Computed values

triclinic ordered BTe0.5Se0.5S (space group P-1)
functional: r2SCAN
remark: doubtful: it includes the strain energy of another functional's geometry
energy of formation: -0.2 eV per atom

trigonal Al4In2P3Sb3 (space group P3m1)
functional: LDA
energy of formation: -0.3 eV per atom

orthorhombic CaGa2Ni (space group Cmcm)
functional: r2SCAN
energy of formation: -0.5 eV per atom

monoclinic Fe3Ni2Pt4 (space group C2/m)
functional: r2SCAN
energy of formation: -0.3 eV per atom